amorphous In-Ga-Zn-O (In:Ga:Zn = 2:1:3), O atom (neighbours Zn at 1.89 Å (which has 4 O), Zn at 1.96 Å (5 O), Zn at 2.09 Å (5 O), In at 2.12 Å (4 O); 2.89 Å from the defect) at interstitial H (charge -1; as H on metal; nearest metals In at 1.8 Å, Zn at 2.4 Å, Zn at 2.5 Å, In at 2.8 Å and Zn at 3.0 Å) / r²SCAN (remark: not checked against measurements; a learned potential made the glass; usually not the lowest form at this charge; without the cell's charged background, about 0.2 eV higher per unit of positive charge; with the core hole its sign may differ) / initial-state O 1s core-level binding energy shift relative to the O average in the defect-free film 0.06 eV / O 1s BE shift (initial state only, same atom, defective minus pristine) -0.48 eV
amorphous In-Ga-Zn-O (In:Ga:Zn = 3:1:1), O atom (bonded to 2 In and 2 Ga; 2.50 Å from the defect) at an O vacancy with one H 2.8 Å away (charge -1; as H on metal; the missing O was bonded to 3 In and 1 Ga; the metals nearest to the vacant site are Ga at 1.4 Å, In at 2.0 Å, In at 2.5 Å, In at 3.6 Å and Ga at 3.9 Å) / r²SCAN (remark: not checked against measurements; a learned potential made the glass; metals trap two of the electrons, and in HSE06 such forms are almost never as stable as charge +1; without the cell's charged background, about 0.2 eV higher per unit of positive charge; with the core hole its sign may differ) / initial-state O 1s core-level binding energy shift relative to the O average in the defect-free film -0.13 eV / O 1s BE shift (initial state only, same atom, defective minus pristine) -0.24 eV
amorphous In-Ga-Zn-O (In:Ga:Zn = 3:2:1), O atom (bonded to 1 In and 2 Ga; 3.75 Å from the defect) at an O vacancy holding two H (charge 0; as two H on metals; the missing O was bonded to 1 In and 2 Ga; nearest metals Ga at 2.1 Å, In at 2.1 Å, Ga at 2.4 Å, Ga at 3.2 Å and In at 3.7 Å) / r²SCAN (remark: not checked against measurements; a learned potential made the glass; with the core hole its sign may differ) / initial-state O 1s core-level binding energy shift relative to the O average in the defect-free film 0.22 eV / O 1s BE shift (initial state only, same atom, defective minus pristine) 0.12 eV
indium zinc oxide (amorphous, 2 In per 1 Zn), O atom (bonded to 2 In and 2 Zn; 3.10 Å from the defect) at an O vacancy holding one H (charge -1; as H on metal; the missing O was bonded to 3 In; nearest metals In at 1.8 Å, In at 2.0 Å, In at 3.0 Å, In at 3.5 Å and Zn at 3.5 Å) / r²SCAN (remark: not checked against measurements; a learned potential made the glass; it may ionize in a larger cell; metals trap two of the electrons, and in HSE06 such forms are almost never as stable as charge +1; includes a lasting rearrangement of the glass; without the cell's charged background, about 0.2 eV higher per unit of positive charge; with the core hole its sign may differ) / initial-state O 1s core-level binding energy shift relative to the O average in the defect-free film 0.26 eV / O 1s BE shift (initial state only, same atom, defective minus pristine) -0.03 eV
amorphous In-Ga-Zn-O (In:Ga:Zn = 10:1:1), O atom (bonded to 1 In, 1 Ga and 1 Zn; 2.48 Å from the defect) at an O vacancy holding one H (charge -1; as H on metal; the missing O was bonded to 3 In and 1 Ga; nearest metals In at 1.8 Å, Ga at 1.9 Å, In at 2.4 Å, In at 2.8 Å and In at 3.4 Å) / r²SCAN (remark: not checked against measurements; a learned potential made the glass; it may ionize in a larger cell; metals trap two of the electrons, and in HSE06 such forms are almost never as stable as charge +1; without the cell's charged background, about 0.2 eV higher per unit of positive charge; with the core hole its sign may differ) / initial-state O 1s core-level binding energy shift relative to the O average in the defect-free film -0.11 eV / O 1s BE shift (initial state only, same atom, defective minus pristine) -0.27 eV
amorphous In-Ga-Zn-O (In:Ga:Zn = 5:1:6), O atom (neighbours Zn at 1.98 Å (which has 3 O), In at 2.05 Å (3 O), In at 2.20 Å (6 O), Zn at 2.38 Å (5 O); 2.9 Å from the defect) at an O vacancy holding one H (charge -1; as H on metal; the missing O was bonded to 1 In and 2 Zn; nearest metals Zn at 1.9 Å, Zn at 2.0 Å, In at 2.4 Å, In at 2.7 Å and Zn at 2.8 Å) / r²SCAN (remark: not checked against measurements; a learned potential made the glass; metals trap two of the electrons, and in HSE06 such forms are almost never as stable as charge +1; without the cell's charged background, about 0.2 eV higher per unit of positive charge; with the core hole its sign may differ) / initial-state O 1s core-level binding energy shift relative to the O average in the defect-free film 0.23 eV / O 1s BE shift (initial state only, same atom, defective minus pristine) 0.43 eV
amorphous In-Ga-Zn-O (In:Ga:Zn = 4:2:3), O atom (bonded to 3 In and 1 Zn; 3.06 Å from the defect) at an O vacancy with one H 2.2 Å away (charge -1; as H on metal; the missing O was bonded to 2 In and 2 Ga; the metals nearest to the vacant site are In at 1.5 Å, Zn at 1.7 Å, In at 2.3 Å, Ga at 2.8 Å and Ga at 3.7 Å) / r²SCAN (remark: not checked against measurements; a learned potential made the glass; metals trap two of the electrons, and in HSE06 such forms are almost never as stable as charge +1; without the cell's charged background, about 0.2 eV higher per unit of positive charge; with the core hole its sign may differ) / initial-state O 1s core-level binding energy shift relative to the O average in the defect-free film 0.05 eV / O 1s BE shift (initial state only, same atom, defective minus pristine) 0.09 eV
indium gallium oxide (amorphous, 2 In per 1 Ga), O atom (bonded to 2 In and 2 Ga; 2.64 Å from the defect) at an O vacancy (charge +2; the missing O was bonded to 3 Ga; nearest metals Ga at 2.2 Å, Ga at 2.5 Å, Ga at 2.6 Å, Ga at 2.8 Å and Ga at 3.1 Å) / r²SCAN (remark: not checked against measurements; a learned potential made the glass; the structure isn't a minimum in HSE06; without the cell's charged background, about 0.2 eV higher per unit of positive charge; with the core hole its sign may differ) / initial-state O 1s core-level binding energy shift relative to the O average in the defect-free film 0.51 eV / O 1s BE shift (initial state only, same atom, defective minus pristine) 0.13 eV
amorphous In-Ga-Zn-O (In:Ga:Zn = 1:3:2), O atom (bonded to 2 Ga and 1 Zn; 2.98 Å from the defect) at interstitial H (charge -1; as H on metal; nearest metals Zn at 1.8 Å, In at 2.0 Å, Zn at 2.6 Å, Ga at 2.8 Å and Ga at 2.9 Å) / r²SCAN (remark: not checked against measurements; a learned potential made the glass; usually not the lowest form at this charge; without the cell's charged background, about 0.2 eV higher per unit of positive charge; with the core hole its sign may differ) / initial-state O 1s core-level binding energy shift relative to the O average in the defect-free film -0.29 eV / O 1s BE shift (initial state only, same atom, defective minus pristine) -0.22 eV
amorphous In-Ga oxide (In:Ga = 1:2), O atom (bonded to 1 In and 2 Ga; 3.15 Å from the defect) at interstitial H (charge -1; as a hydroxyl; nearest metals Ga at 2.4 Å, In at 2.7 Å, Ga at 2.8 Å, Ga at 3.1 Å and Ga at 3.2 Å) / r²SCAN (remark: not checked against measurements; a learned potential made the glass; metals trap two of the electrons, and in HSE06 such forms are almost never as stable as charge +1; includes a lasting rearrangement of the glass; without the cell's charged background, about 0.2 eV higher per unit of positive charge; with the core hole its sign may differ) / initial-state O 1s core-level binding energy shift relative to the O average in the defect-free film -0.06 eV / O 1s BE shift (initial state only, same atom, defective minus pristine) 0.16 eV
indium zinc oxide (amorphous, 1 In per 2 Zn), O atom (bonded to 1 In and 3 Zn; 3.64 Å from the defect) at interstitial H (charge -1; as a hydroxyl; nearest metals Zn at 2.3 Å, In at 2.4 Å, Zn at 2.5 Å, Zn at 2.6 Å and In at 3.1 Å) / r²SCAN (remark: not checked against measurements; a learned potential made the glass; it may ionize in a larger cell; metals trap two of the electrons, and in HSE06 such forms are almost never as stable as charge +1; includes a lasting rearrangement of the glass; without the cell's charged background, about 0.2 eV higher per unit of positive charge; with the core hole its sign may differ) / initial-state O 1s core-level binding energy shift relative to the O average in the defect-free film 0.07 eV / O 1s BE shift (initial state only, same atom, defective minus pristine) 0.24 eV
gallium zinc oxide (amorphous, 5 Ga per 1 Zn), O atom (bonded to 3 Ga; 3.22 Å from the defect) at an O vacancy holding one H (charge -1; as H on metal; the missing O was bonded to 2 Ga and 1 Zn; nearest metals Ga at 1.4 Å, Ga at 1.8 Å, Zn at 2.8 Å, Ga at 3.2 Å and Ga at 3.3 Å) / r²SCAN (remark: not checked against measurements; a learned potential made the glass; metals trap two of the electrons; without the cell's charged background, about 0.2 eV higher per unit of positive charge; with the core hole its sign may differ) / initial-state O 1s core-level binding energy shift relative to the O average in the defect-free film -0.23 eV / O 1s BE shift (initial state only, same atom, defective minus pristine) -0.03 eV
amorphous In-Ga-Zn oxide (In:Ga:Zn = 1:1:2), O atom (bonded to 1 Ga and 3 Zn; 3.41 Å from the defect) at interstitial H (charge -1; as a hydroxyl; nearest metals Zn at 2.5 Å, Ga at 2.5 Å, Zn at 2.6 Å, Ga at 2.7 Å and Zn at 2.8 Å) / r²SCAN (remark: not checked against measurements; a learned potential made the glass; metals trap two of the electrons, and in HSE06 such forms are almost never as stable as charge +1; includes a lasting rearrangement of the glass; without the cell's charged background, about 0.2 eV higher per unit of positive charge; with the core hole its sign may differ) / initial-state O 1s core-level binding energy shift relative to the O average in the defect-free film -0.30 eV / O 1s BE shift (initial state only, same atom, defective minus pristine) -0.45 eV
amorphous In-Ga oxide (In:Ga = 3:1), O atom (bonded to 4 In; 3.46 Å from the defect) at an O vacancy (charge +2; the missing O was bonded to 2 In and 2 Ga; nearest metals Ga at 2.0 Å, Ga at 2.1 Å, In at 2.6 Å, In at 2.7 Å and In at 3.6 Å) / r²SCAN (remark: not checked against measurements; a learned potential made the glass; without the cell's charged background, about 0.2 eV higher per unit of positive charge; with the core hole its sign may differ) / initial-state O 1s core-level binding energy shift relative to the O average in the defect-free film -0.21 eV / O 1s BE shift (initial state only, same atom, defective minus pristine) -0.04 eV
indium zinc oxide (amorphous, 1 In per 5 Zn), O atom (bonded to 4 Zn; 3.55 Å from the defect) at an O vacancy (charge +2; the missing O was bonded to 1 In and 3 Zn; nearest metals Zn at 2.4 Å, Zn at 2.5 Å, Zn at 2.7 Å, Zn at 3.1 Å and In at 3.1 Å) / r²SCAN (remark: not checked against measurements; a learned potential made the glass; includes a lasting rearrangement of the glass; without the cell's charged background, about 0.2 eV higher per unit of positive charge; with the core hole its sign may differ) / initial-state O 1s core-level binding energy shift relative to the O average in the defect-free film 0.07 eV / O 1s BE shift (initial state only, same atom, defective minus pristine) 0.21 eV
amorphous In-Ga-Zn-O (In:Ga:Zn = 2:1:2), O atom (bonded to 1 In and 3 Zn; 3.85 Å from the defect) at interstitial H (charge -1; as a hydroxyl; nearest metals Zn at 2.5 Å, In at 2.8 Å, In at 3.0 Å, In at 3.1 Å and Zn at 3.2 Å) / r²SCAN (remark: not checked against measurements; a learned potential made the glass; metals trap two of the electrons, and in HSE06 such forms are almost never as stable as charge +1; without the cell's charged background, about 0.2 eV higher per unit of positive charge; with the core hole its sign may differ) / initial-state O 1s core-level binding energy shift relative to the O average in the defect-free film -0.28 eV / O 1s BE shift (initial state only, same atom, defective minus pristine) -0.14 eV
low-density a-InGaZnO4 model with ρ = 5.24 g·cm⁻³, O atom (bonded to 4 In; 3.48 Å from the defect) at an O vacancy with one H 2.6 Å away (charge -1; as H on metal; the missing O was bonded to 2 In and 2 Zn; the metals nearest to the vacant site are In at 1.6 Å, In at 2.0 Å, Zn at 2.2 Å, Zn at 2.3 Å and Ga at 3.4 Å) / r²SCAN (remark: not checked against measurements; a learned potential made the glass; metals trap two of the electrons, and in HSE06 such forms are almost never as stable as charge +1; without the cell's charged background, about 0.2 eV higher per unit of positive charge; with the core hole its sign may differ) / initial-state O 1s core-level binding energy shift relative to the O average in the defect-free film -0.42 eV / O 1s BE shift (initial state only, same atom, defective minus pristine) -0.12 eV
amorphous-phase Ga2O3, O atom (bonded to 3 Ga; 2.51 Å from the defect) at an O vacancy (charge 0; the missing O was bonded to 3 Ga; nearest metals Ga at 1.4 Å, Ga at 1.5 Å, Ga at 2.8 Å, Ga at 3.2 Å and Ga at 3.3 Å) / r²SCAN (remark: not checked against measurements; a learned potential made the glass; with the core hole its sign may differ) / initial-state O 1s core-level binding energy shift relative to the O average in the defect-free film 0.79 eV / O 1s BE shift (initial state only, same atom, defective minus pristine) 0.59 eV
amorphous In-Ga-Zn-O (In:Ga:Zn = 1:4:1), O atom (of a hydroxyl; neighbours Ga at 1.85 Å (which has 5 O), Zn at 1.94 Å (4 O); H at 0.989 Å; 0.99 Å from the defect) at an O vacancy holding two H (charge +2; as one H on metal and a hydroxyl; the missing O was bonded to 3 Ga and 1 Zn; nearest metals Ga at 1.8 Å, Ga at 2.0 Å, Ga at 2.4 Å, Zn at 2.7 Å and Ga at 3.5 Å) / r²SCAN (remark: not checked against measurements; a learned potential made the glass; without the cell's charged background, about 0.2 eV higher per unit of positive charge; with the core hole its sign may differ) / initial-state O 1s core-level binding energy shift relative to the O average in the defect-free film 0.14 eV / O 1s BE shift (initial state only, same atom, defective minus pristine) 0.98 eV
amorphous In-Ga oxide (In:Ga = 1:1), O atom (bonded to 2 In and 1 Ga; 3.19 Å from the defect) at interstitial H (charge -1; as H on metal; nearest metals Ga at 1.7 Å, In at 1.8 Å, Ga at 2.7 Å, In at 3.1 Å and Ga at 3.3 Å) / r²SCAN (remark: not checked against measurements; a learned potential made the glass; usually not the lowest form at this charge; includes a lasting rearrangement of the glass; without the cell's charged background, about 0.2 eV higher per unit of positive charge; with the core hole its sign may differ) / initial-state O 1s core-level binding energy shift relative to the O average in the defect-free film -0.18 eV / O 1s BE shift (initial state only, same atom, defective minus pristine) 0.10 eV
gallium zinc oxide (amorphous, 1 Ga per 1 Zn), O atom (bonded to 2 Ga and 1 Zn; 3.88 Å from the defect) at an O vacancy holding one H (charge -1; as H on metal; the missing O was bonded to 1 Ga and 3 Zn; nearest metals Zn at 1.7 Å, Zn at 1.9 Å, Ga at 2.2 Å, Zn at 2.6 Å and Ga at 3.2 Å) / r²SCAN (remark: not checked against measurements; a learned potential made the glass; metals trap two of the electrons; without the cell's charged background, about 0.2 eV higher per unit of positive charge; with the core hole its sign may differ) / initial-state O 1s core-level binding energy shift relative to the O average in the defect-free film -0.46 eV / O 1s BE shift (initial state only, same atom, defective minus pristine) -0.17 eV
amorphous In-Zn oxide (In:Zn = 5:1), O atom (bonded to 3 In; 3.20 Å from the defect) at an O vacancy holding two H (charge 0; as two H on metals; the missing O was bonded to 3 In; nearest metals In at 2.0 Å, In at 2.3 Å, In at 2.5 Å, Zn at 2.9 Å and In at 3.4 Å) / r²SCAN (remark: not checked against measurements; a learned potential made the glass; with the core hole its sign may differ) / initial-state O 1s core-level binding energy shift relative to the O average in the defect-free film -0.68 eV / O 1s BE shift (initial state only, same atom, defective minus pristine) -0.03 eV
indium gallium oxide (amorphous, 1 In per 5 Ga), O atom (bonded to 2 In and 1 Ga; 2.52 Å from the defect) at interstitial H (charge +1; as a hydroxyl; nearest metals Ga at 2.4 Å, In at 2.6 Å, Ga at 2.7 Å, Ga at 2.9 Å and Ga at 3.0 Å) / r²SCAN (remark: not checked against measurements; a learned potential made the glass; without the cell's charged background, about 0.2 eV higher per unit of positive charge; with the core hole its sign may differ) / initial-state O 1s core-level binding energy shift relative to the O average in the defect-free film -0.44 eV / O 1s BE shift (initial state only, same atom, defective minus pristine) 0.00 eV
gallium zinc oxide (amorphous, 1 Ga per 2 Zn), O atom (bonded to 1 Ga and 3 Zn; 2.86 Å from the defect) at an O vacancy holding two H (charge 0; as two H on metals; the missing O was bonded to 1 Ga and 3 Zn; nearest metals Ga at 1.8 Å, Zn at 2.1 Å, Zn at 2.2 Å, Zn at 3.1 Å and Zn at 3.2 Å) / r²SCAN (remark: not checked against measurements; a learned potential made the glass; includes a lasting rearrangement of the glass; with the core hole its sign may differ) / initial-state O 1s core-level binding energy shift relative to the O average in the defect-free film 0.29 eV / O 1s BE shift (initial state only, same atom, defective minus pristine) -0.30 eV
gallium zinc oxide (amorphous, 2 Ga per 1 Zn), O atom (bonded to 3 Ga; 3.10 Å from the defect) at an O vacancy (charge +2; the missing O was bonded to 2 Ga and 2 Zn; nearest metals Ga at 2.1 Å, Ga at 2.3 Å, Zn at 2.4 Å, Zn at 2.7 Å and Ga at 3.6 Å) / r²SCAN (remark: not checked against measurements; a learned potential made the glass; without the cell's charged background, about 0.2 eV higher per unit of positive charge; with the core hole its sign may differ) / initial-state O 1s core-level binding energy shift relative to the O average in the defect-free film -0.26 eV / O 1s BE shift (initial state only, same atom, defective minus pristine) 0.27 eV
amorphous In-Ga-Zn-O (In:Ga:Zn = 4:1:1), O atom (bonded to 2 In and 1 Ga; 3.98 Å from the defect) at an O vacancy holding one H (charge +1; as H on metal; the missing O was bonded to 4 In; nearest metals In at 2.1 Å, In at 2.2 Å, In at 2.3 Å, In at 2.8 Å and In at 3.8 Å) / r²SCAN (remark: not checked against measurements; a learned potential made the glass; without the cell's charged background, about 0.2 eV higher per unit of positive charge; with the core hole its sign may differ) / initial-state O 1s core-level binding energy shift relative to the O average in the defect-free film -0.23 eV / O 1s BE shift (initial state only, same atom, defective minus pristine) -0.29 eV
amorphous In-Ga-Zn-O (In:Ga:Zn = 1:2:1), O atom (bonded to 2 Ga and 1 Zn; 3.64 Å from the defect) at interstitial H (charge -1; as a hydroxyl; nearest metals Ga at 2.5 Å, In at 2.7 Å, In at 3.0 Å, Ga at 3.1 Å and Zn at 3.1 Å) / r²SCAN (remark: not checked against measurements; a learned potential made the glass; it may ionize in a larger cell; metals trap two of the electrons, and in HSE06 such forms are almost never as stable as charge +1; without the cell's charged background, about 0.2 eV higher per unit of positive charge; with the core hole its sign may differ) / initial-state O 1s core-level binding energy shift relative to the O average in the defect-free film -0.27 eV / O 1s BE shift (initial state only, same atom, defective minus pristine) 0.06 eV
amorphous In-Ga-Zn-O (In:Ga:Zn = 1:3:6), O atom (bonded to 2 Ga and 1 Zn; 2.87 Å from the defect) at an O vacancy holding one H (charge +1; as H on metal; the missing O was bonded to 1 Ga and 3 Zn; nearest metals Zn at 1.7 Å, Zn at 2.1 Å, Ga at 2.7 Å, Zn at 2.7 Å and Ga at 3.5 Å) / r²SCAN (remark: not checked against measurements; a learned potential made the glass; without the cell's charged background, about 0.2 eV higher per unit of positive charge; with the core hole its sign may differ) / initial-state O 1s core-level binding energy shift relative to the O average in the defect-free film 0.08 eV / O 1s BE shift (initial state only, same atom, defective minus pristine) -0.03 eV
indium zinc oxide (amorphous, 1 In per 1 Zn), O atom (bonded to 4 Zn; 3.97 Å from the defect) at an O vacancy with one H 2.3 Å away (charge -1; as H on metal; the missing O was bonded to 1 In and 3 Zn; the metals nearest to the vacant site are In at 1.5 Å, Zn at 1.7 Å, Zn at 1.9 Å, Zn at 2.4 Å and Zn at 3.4 Å) / r²SCAN (remark: not checked against measurements; a learned potential made the glass; it may ionize in a larger cell; metals trap two of the electrons, and in HSE06 such forms are almost never as stable as charge +1; without the cell's charged background, about 0.2 eV higher per unit of positive charge; with the core hole its sign may differ) / initial-state O 1s core-level binding energy shift relative to the O average in the defect-free film -0.04 eV / O 1s BE shift (initial state only, same atom, defective minus pristine) 0.15 eV
amorphous In-Ga-Zn oxide (In:Ga:Zn = 3:1:2), O atom (bonded to 3 In and 1 Ga; 3.79 Å from the defect) at two interstitial H from a split H2 (charge 0; as one H on metal and a hydroxyl; the metals nearest to either H are Zn at 1.6 Å, Zn at 1.9 Å, Ga at 2.3 Å, Zn at 2.5 Å and In at 2.7 Å) / r²SCAN (remark: not checked against measurements; a learned potential made the glass; includes a lasting rearrangement of the glass; with the core hole its sign may differ) / initial-state O 1s core-level binding energy shift relative to the O average in the defect-free film 0.90 eV / O 1s BE shift (initial state only, same atom, defective minus pristine) 0.20 eV
amorphous In-Ga-Zn-O (In:Ga:Zn = 5:1:3), O atom (bonded to 4 In; 3.19 Å from the defect) at an O vacancy (charge 0; the missing O was bonded to 2 In and 2 Zn; nearest metals Zn at 1.6 Å, Zn at 1.7 Å, In at 2.0 Å, In at 2.3 Å and Ga at 3.3 Å) / r²SCAN (remark: not checked against measurements; a learned potential made the glass; the structure isn't a minimum in HSE06; with the core hole its sign may differ) / initial-state O 1s core-level binding energy shift relative to the O average in the defect-free film 0.07 eV / O 1s BE shift (initial state only, same atom, defective minus pristine) 0.04 eV
amorphous In-Ga-Zn oxide (In:Ga:Zn = 2:1:1), O atom (bonded to 2 Ga and 2 Zn; 3.63 Å from the defect) at interstitial H (charge +1; as a hydroxyl; nearest metals Ga at 2.4 Å, Ga at 2.6 Å, Ga at 2.8 Å, In at 3.1 Å and Zn at 3.1 Å) / r²SCAN (remark: not checked against measurements; a learned potential made the glass; without the cell's charged background, about 0.2 eV higher per unit of positive charge; with the core hole its sign may differ) / initial-state O 1s core-level binding energy shift relative to the O average in the defect-free film 0.49 eV / O 1s BE shift (initial state only, same atom, defective minus pristine) 0.00 eV